Compound	Symmetry	Case	Method	Volume [Å³ per atom]
Li2Al2SeTe3	C2	-	SG4	27.6
Y2ZnSnN4	Pm	-	LDA	15.2
Cu8Ge	I4/mmm	+1% biaxial strain parallel to (001)	r²SCAN	11.9
Fe6Co2Pt3Ni	Amm2	+2.25% biaxial strain parallel to (100)	SevenNet-l3i5 (machine-learned potential)	12.9